First-principles data

We ran LDA on a freestanding sheet of mercuric chloride (lattice parameters set to CdCl₂ values) and found that its ionisation energy is 7.53 eV.
When a freestanding sheet of Pb₂SSe (under an in-plane biaxial strain of +2%) is calculated with PBE (remark: doubtful), the ionisation energy is 4.64 eV.
We ran r2SCAN on a freestanding sheet of indium monoselenide and found that its ionisation energy is 6.23 eV.
When a freestanding sheet of Sn₆MgZnO₈ is calculated with HSE06 (remark: doubtful), the ionisation energy is 5.43 eV.
When a freestanding sheet of scandium chloride is calculated with HSE06, the ionisation energy is 9.09 eV.
When a sheet of GeSe is calculated with RPBE, the ionisation energy is 4.05 eV.
We ran PBE on a sheet of GeSSe (remark: doubtful) and found that its ionisation energy is 5.86 eV.
When a freestanding sheet of KBiCl₄ (lattice parameters set to AgBiCl₄ values) is calculated with LDA, the ionisation energy is 7.82 eV.
When a sheet of As2Se3 (+1.6% uniaxial strain along a shortest lattice vector) is calculated with LDA, the ionisation energy is 5.46 eV.
We ran SCAN on a sheet of Cd2SSe (remark: doubtful) and found that its ionisation energy is 5.12 eV.
We ran r²SCAN+D3(BJ) on a freestanding sheet of boron antimonide and found that its ionisation energy is 4.65 eV.
We ran PBEsol on a sheet of B2PN (+0.8% uniaxial strain along a shortest lattice vector) and found that its ionisation energy is 5.01 eV.
We ran PBE0@PBE on a freestanding sheet of BiSbS₃ (lattice parameters set to BiSbSe₃ values) (remark: doubtful) and found that its ionisation energy is 7.07 eV.
When a freestanding sheet of Hf₆S₁₀TeSe is calculated with PBE, the ionisation energy is 5.69 eV.
When a freestanding sheet of zirconium diselenide (uniaxial strain ε_yy = +3%, y in-plane and ⊥ shortest lattice vector) is calculated with HSE06@PBE, the ionisation energy is 5.95 eV.
We ran PBE on a freestanding sheet of molybdenum disulfide and found that its ionisation energy is 5.80 eV.